First-principles data

N$_3$Ti$_2$Zr$_2$ [C2/m] was studied in DFT (r2SCAN), where its mean distance from the Zr site to its 4 nearest neighbours equals 2.253 Å.